Computed values

Calculations on an In atom (bonded to 5 O at 2.09 to 2.24 Å) in amorphous In-Zn-O with In:Zn = 2:1 (no defects, quench #5) with r2SCAN with semicore states (remark: such values missed their lab check, which had only other elements; a learned potential made the glass) yield a ¹¹⁵In C_Q of 205 MHz.

Calculations on the reaction O-SiH2(NHtBu)* + iPrOH → O-SiH2(OiPr)* + tBuNH2 (co-reactant's ligand exchange; following O-H* + SiH2(NHtBu)2 → O-SiH2(NHtBu)* + tBuNH2; the grafted Si is bonded to one O of the surface) on low-cristobalite SiO2(101) carrying 4.9 single (Q³) SiOH groups per 100 Å² (1.63 nm² supercell) with transition-state theory on r2SCAN+rVV10 (remark: this method missed its lab check on barriers; a higher saddle may lie on the way) yield a log10(k_f/s⁻¹) at 100 °C starting from the adsorbed pre-reaction complex of 2.8, a log10(k_f/s⁻¹) at 200 °C starting from the adsorbed pre-reaction complex of 4.7, a log10(k_f/s⁻¹) at 300 °C starting from the adsorbed pre-reaction complex of 6.0 and a log10(k_f/s⁻¹) at 400 °C starting from the adsorbed pre-reaction complex of 6.9.

Calculations on the gas-phase dissociative ionization InCl2(hfac) + e⁻ → InCl2 + hfac⁺ (rearranged) + 2 e⁻ (hfac: hexafluoroacetylacetonato) with PBE0-D3(BJ)//ωB97X-D3(BJ) (remark: not checked against measurements) yield a minimum energy thermochemically required for the reaction at 0 K of 13.70 eV.

Calculations on an F atom (bonded to Ga of the surface) of reacted MoF6 (split into F4Mo (on Ga and O) and 2 × F (on Ga)) on beta-Ga2O3 (010) (clean surface) (adsorbed at an areal density of 0.73/nm²) with r2SCAN ΔSCF on r2SCAN+rVV10 geometries (remark: its lab check passed, but had no case like this; the surface is metastable, as it has a lower form; other products may be lower) yield a F 1s binding energy (referenced to the vacuum level of the adsorbate-free surface, calibrated to one measured line) of 689.51 eV.

Calculations on a silicon dopant on a phosphorus site in zinc-blende gallium phosphide (charge 0, spin 1/2, about Cs symmetry, nucleus: P with 4 Ga at 2.36 to 2.37 Å, 3.88 Å from the atom with the most spin, mean of 2 alike) with r2SCAN on HSE06 geometries (remark: probably depends on the cell's size; sensitive to the k-mesh) yield a local spin population from Voronoi analysis of 0.043 electrons.

With r2SCAN+rVV10 + harmonic transition-state theory on rescaled r2SCAN geometries and vibrations, we obtain for phosphorus diffusing interstitially in zirconium disilicide (Cmcm, no. 63) (in its stable configuration P displaces Si and occupies its site, along [100], where diffusion is fastest, PH3 and H2 partial pressures of 1 bar each, dilute limit assumed, compound formation neglected) (remark: not checked against measurements; one saddle of the network is mostly a move of host atoms, with an assumed prefactor; a lower path may have been missed) a base-10 logarithm of the permeability in atoms per meter per second at 100 °C of -28.8, a base-10 logarithm of the permeability in atoms per meter per second at 400 °C of -5.8 and a base-10 logarithm of the permeability in atoms per meter per second at 800 °C of 5.1.

With rev-vdW-DF2//r2SCAN+rVV10, we obtain for the reaction Cl(g) → Cl(surface) on initially bare Pd(100), after adsorbing 19.8 Cl per nm² (1.21 nm² cell) (remark: r2SCAN+rVV10 missed its lab check; a rebuilt layer, which a real surface needn't reach; its electronic state is in doubt; r2SCAN+rVV10's magnetism here may be an artefact) an average ΔE of reaction over the coverage range from zero to the present coverage of -2.51 eV.

Calculations on a Se vacancy with added 2 H near the interface of amorphous Al2O3 on monolayer WSe2 (1.6 Å from interface 1 in monolayer WSe2) with HISS (remark: one site in one model; includes a wider rearrangement of the stack; the same calculation in HSE06 missed its lab check) yield a CTL (+2/+1) referenced to the VBM of single-layer WSe2 of 0.27 eV, a CTL (+1/0) referenced to the VBM of single-layer WSe2 of 1.33 eV, a CTL (0/-1) referenced to the VBM of single-layer WSe2 of 1.10 eV, a CTL (0/-2) referenced to the VBM of single-layer WSe2 of 1.29 eV and a CTL (-1/-2) referenced to the VBM of single-layer WSe2 of 1.49 eV.

Calculations on a Zn atom (bonded to 4 O at 1.92 to 2.02 Å) in amorphous In-Zn-O with In:Zn = 1:2 (no defects, quench #6) with LAK on r2SCAN geometries (remark: such values missed their lab check; a learned potential made the glass) yield a ⁶⁷Zn quadrupole coupling constant (C_Q) of -15.8 MHz.

Calculations on amorphous indium gallium zinc oxide (In:Ga:Zn = 1:3:2 in atomic ratio) with interstitial fluorine (mean over 3 sites with 1 In + 1 Ga around the defect's anion) with hybrid DFT (HSE06) (remark: a learned potential made the glass; not checked against measurements; a lower hop is often missed; one hop doesn't show how mobile it is) yield a minimum E_a for a single F hop (q = -1) of 1.05 eV.

Calculations on single Nb atom on Se-deficient freestanding monolayer InSe, one Se atom removed from the top surface (adsorbed from below) with r2SCAN+rVV10 yield a net Bader charge of Nb of 1.06 e, an atomic moment of niobium by Hirshfeld analysis of 2.61 μ_B, a total magnetization of 3 μ_B and a nearest-neighbour Nb–Se distance of 2.55 Å.

Calculations on one He atom in Y2Si2O7 with an amorphous structure with PBE0-D3(BJ) on r2SCAN+rVV10 geometries (remark: not checked against measurements; a learned potential made the glass) yield a ΔE_sol (free gas → lowest-energy site, negative if exothermic, median over 5 cells) of 0.04 eV.

Calculations on Nd-doped Pbcn HfO2 (6.25 cat.% Nd) with compensating O vacancies on 1.56% of O sites (coherent with the (111) plane of the polar phase at +2% biaxial strain, in its own most stable orientation, one SQS supercell (Hf30Nd2O63)) with DFT (PBEsol) (remark: not checked against measurements) yield a min(a_pc, b_pc, c_pc) of 5.045 Å, a b_pc (a_pc ≤ b_pc ≤ c_pc) of 5.206 Å and a longest pseudocubic lattice constant of 5.502 Å.

With DFT (PBEsol), we obtain for the band of the bend of OH bonded to two Zn (the highest in wavenumber of 3 such; one mode per cell) at the reacting site before the step O-MoO2Cl* + H2O → O-MoO2(OH)* + HCl (earlier: MoO2Cl2 binds at O-H and loses Cl as HCl) on amorphous InGaZnO4 with 6.9 OH per nm² (1.2 nm² cell) (remark: not checked against measurements; one small patch, and a learned potential made the glass; rough, from few k-points) an IR band intensity per simulation cell (sum over both field directions parallel to the surface) of 99 km/mol.

With DD-r2SCAN, we obtain for Zn on Si's site next to interstitial C in diamond cubic Si (Fd-3m) (net spin 1 μB at charge +1 and 0 μB at charge 0) (remark: it has rearranged away from the named sites; the same atoms are lower as another defect; such barriers missed their lab check, and real ones can be far lower) a Marcus barrier for electron capture in charge state +1 of 0.30 eV, a ΔE_b for hole capture, q = 0 (classical, from potential energy curves along the configuration coordinate) of 0.02 eV and an activation barrier for capture of a hole at charge 0, Marcus model of 0.00 eV.

Calculations on a freestanding (101)-oriented HfO2 thin film 8 cation layers thick, cut from the ferroelectric orthorhombic Pca2_1 phase (polar axis along c, under +1.5% biaxial strain, 1 OH⁻ adsorbed on the positive surface and 1 H⁺ on the negative surface per 37 Å² cell) with r2SCAN+rVV10 (remark: not checked against measurements; the bare film is only metastable; sensitive to the arrangement of H) yield a shift in bulk-based ionization potential from the bare-slab value (averaged over both surfaces) of 0.21 eV.

Calculations on a surface O atom (bonded to Al, and to W of the adsorbate; level with the adsorbate-free surface's top heavy atom) beside intact adsorbed WF6 on AlN(10-10) surface with every topmost Al capped by one OH and every topmost N by one H (adsorbed at an areal density of 1.08/nm²) with PBEsol ΔSCF on r2SCAN+rVV10 geometries (remark: its lab check passed, but had no case like this; the surface is metastable, as it has a lower form; partly dissociated, with a bond stretched by over 18%; at best metastable, as a reacted form is lower; a bond of the surface opens) yield an O 1s binding energy (referenced to the vacuum level of the adsorbate-free surface, calibrated to one measured line) of 536.49 eV.

Calculations on the complex formed by a substitutional nitrogen dopant and a substitutional boron dopant in diamond-cubic germanium (Fd-3m, no. 227) (overall spin moment 0 μB when the defect charge is 0, 1 μB when it is -1) with HSE06 + one-dimensional multiphonon theory (remark: the pair isn't bound at some charges; from an extrapolated curve; other routes probably dominate; such values missed their lab check badly, and real capture can be far faster) yield a direct multiphonon hole capture cross-section at 150 K, charge state -1 of 1.3e-23 cm², a direct multiphonon hole capture cross-section at 450 K, charge state -1 of 3.5e-19 cm², a direct multiphonon hole capture coefficient at room temperature for the defect in charge state -1 of 1.4e-13 cm³/s and a local Arrhenius activation energy of the cross-section for capturing a hole at charge -1, near 300 K of 0.25 eV.

With PBEsol (partly with r2SCAN force constants) + T-matrix, we obtain for a gallium dopant on an indium site in hexagonal indium nitride (neutral charge state) (remark: not checked against measurements; the host's gap nearly or wholly closes in this functional) a lowest phonon resonance frequency (sharp or broad resonance) in the scattering phase shifts of 4.6 THz.

Calculations on the etch step (*N)2Si(OH)2 + H3PO4(g) → (*N)Si(OH)2(OPO(OH)2)···*NH (H3PO4 adding across the Si-N back bond; once the site has reacted with 1 H2O; the site also has a dative bond to *NH2) on β-Si3N4(0001) with 6.0 NH2 and 6.0 NH per nm² (1.50 nm² cell) with ωB97M-V//r2SCAN+rVV10 (remark: not checked against measurements) yield a reaction energy from the separated reactants to the product of -0.74 eV.

With r2SCAN+rVV10//rev-vdW-DF2, we obtain for the reaction Ti(N(CH3)2)Cl2* → TiCl2* + N(CH3)2* on Si-terminated C49-TiSi2(021) (axes a < c < b) (remark: the same calculation in rev-vdW-DF2 missed its lab check) a barrier height from the adsorbed reactant to the transition state of 0.23 eV.

With hybrid DFT (HSE06), we obtain for an O vacancy with one H 2.1 Å away (charge 0; as H on metal; the missing O was bonded to 2 In, 1 Ga and 1 Zn; the metals nearest to the vacant site are In at 1.7 Å, In at 1.8 Å, Ga at 2.5 Å, Zn at 2.6 Å and Zn at 3.2 Å) in a-InGaZnO (In:Ga:Zn = 2:1:3) (remark: not checked against measurements; a learned potential made the glass) an E(q) − [E(q+1) + E(q−1)]/2 (positive means charge state q is never stable) of 0.93 eV.

Calculations on Ge-for-Al substitution at the (112)[1-10] symmetric tilt grain boundary in the θ phase CuAl2 (0.83 nm² per solute atom) with DFT (PBEsol) (remark: not checked against measurements; the fracture surfaces are metastable) yield a Rice-Wang ΔW_sep per solute, no solute migration to a better surface site after cleavage (< 0 embrittling) of -0.43 eV.

With LAK on r2SCAN geometries, we obtain for a Zn atom (bonded to 4 O; 3.58 Å from the defect) at an O vacancy holding one H (charge -1; as H on metal; the missing O was bonded to 1 In, 1 Ga and 2 Zn; nearest metals Ga at 2.0 Å, Zn at 2.1 Å, Zn at 2.1 Å, In at 2.5 Å and Ga at 3.3 Å) in a-InGaZnO (In:Ga:Zn = 3:1:2) (remark: such values missed their lab check; a learned potential made the glass; it may ionize in a larger cell; metals trap two of the electrons, and in HSE06 such forms are almost never as stable as charge +1) a ⁶⁷Zn quadrupole coupling constant (C_Q) of -20.7 MHz.

With r2SCAN on HSE06 geometries, we obtain for Mn on Sn's site in rutile SnO2 (P42/mnm) (charge -1, spin 2, about C2h symmetry, nucleus: Mn with 6 O at 1.95 to 2.12 Å, part of the defect and with the most spin) (remark: transition-metal guests' couplings missed their lab check; the orbital term is left out, and may be large) an isotropic hyperfine constant a of ⁵⁵Mn of -125 MHz and an A_aniso(⁵⁵Mn) (A∥ = A_iso + 2A_aniso) of -30.2 MHz.

Calculations on the HF-containing peracetic acid (aq) oxidation of the Si-Ge bond of Si(OH)3-GeH3 (SiGe cluster model) (3 extra explicit H2O, preassociated etchant at 1 mol/L, multistep oxidation) with ωB97M-V/SMD//B3LYP-D4 (remark: this method missed its lab check; the change with temperature is unreliable; ωB97M-V's barriers for Ge and SiGe are far above those from measured etch rates) yield a Δ‡G at 80 °C (greatest increase from the reactants or any preceding local minimum) of 96.6 kJ/mol and a base-10 logarithm of the per-bond Eyring rate in s⁻¹ at 80 °C and a pre-associated etchant concentration of 1 mol L⁻¹ of -1.4.

Calculations on the reaction Rh(EtCp)(chd)* → Rh(cyclo[CH2CHCHCHCHCH])(EtCp)* + H* on Rh(211) precovered with 1.1 (EtCp) per nm² (1.78 nm² cell, chd: 1,3-cyclohexadiene) with rev-vdW-DF2 yield a transition-state C–H bond length for the bond being broken of 1.51 Å, an absolute value of the transition-state imaginary frequency, frozen slab of 850 cm-1, a net charge on the adsorbate at the saddle point (Bader partitioning) of -0.38 e and a ZPE difference between transition state and initial state of -0.17 eV.

Calculations on dicobalt hexacarbonyl tert-butylacetylene adsorbed on bare In0.5Ga0.5As(110) (molecular adsorption, coverage 0.51 nm⁻²) with rev-vdW-DF2//r2SCAN+rVV10 (remark: the same calculation in r2SCAN+rVV10 missed its lab check; the alloy is an ordered stand-in) yield an energy of adsorption, negative when adsorption is favorable of -0.61 eV.

Calculations on OH adsorbed on GaAs(110), with one OH on each top Ga and one H on each top As (molecular adsorption, coverage 0.74 nm⁻²) with HSE06-D3//r2SCAN+rVV10 (remark: not checked against measurements; the surface is metastable, as it has a lower form; at best metastable, as a reacted form is lower in r2SCAN+rVV10; a bond of the surface opens) yield an energy of adsorption, negative when adsorption is favorable of -1.58 eV.

Calculations on an In atom (with a share of the trapped electrons; neighbours O at 2.16, 2.22, 2.22 and 2.29 Å; nearest metal Zn at 3.01 Å; 1.89 Å from the defect) at an O vacancy (charge 0; the missing O was bonded to 3 In and 1 Zn; nearest metals In at 1.9 Å, Zn at 1.9 Å, In at 2.1 Å, In at 3.2 Å and Zn at 3.5 Å) in amorphous In-Ga-Zn oxide (In:Ga:Zn = 3:2:1) with LAK on r2SCAN geometries (remark: such values missed their lab check, which had only other elements; a learned potential made the glass; it may ionize in a larger cell) yield a ¹¹⁵In C_Q of 95 MHz and an EFG asymmetry parameter η of 0.15.

Calculations on ZrO2 + 6.25 at.% Zn + 6.25 at.% W (cation basis), orthorhombic Pbca, antipolar (fully relaxed, single Zr28Zn2W2O64 SQS) with r2SCAN+rVV10 yield an ECN of Zn of 5.9, a mean interatomic distance from Zn to its bonded neighbors of 2.156 Å, an ECN of Zr of 6.7, a mean interatomic distance from Zr to its bonded neighbors of 2.143 Å, an ECN of W of 6.6 and a mean interatomic distance from W to its bonded neighbors of 1.979 Å.

With HISS, we obtain for V_O near the HfO2/Si(001) interface (1.0 Å into the amorphous HfO2 from interface 2, the lower (001) face of Si against HfO2, total charge +1, reaction: H in the O vacancy → the vacancy + H on a nearby anion) (remark: one path at one site in one model; not checked against measurements) an activation energy of the forward reaction of 1.70 eV, a reverse reaction barrier of 0.87 eV and a total-energy change from initial to final state of 0.83 eV.